{"compound": "WMo₂Te₄S₂", "space_group": "P3m1, No. 156", "method": "r2SCAN+rVV10", "lightness (L*)": 69, "colour parameter a*": 7, "b*": -2, "C* value in CIELAB color space": 7}
{"compound": "ordered Ga₀.₂₅Al₀.₇₅", "space_group": "I4/mmm, No. 139", "method": "r²SCAN", "lightness (L*)": 96, "colour parameter a*": 0.00, "b*": -1, "C* value in CIELAB color space": 1}
{"compound": "NbB2", "space_group": "I41/amd", "method": "r²SCAN", "lightness (L*)": 91, "colour parameter a*": -3, "b*": 13, "C* value in CIELAB color space": 14}
{"compound": "Sr₃Zn₄Sn₄ intermetallic", "space_group": "Immm, No. 71", "method": "r²SCAN", "lightness (L*)": 79, "colour parameter a*": -2, "b*": 2, "C* value in CIELAB color space": 3}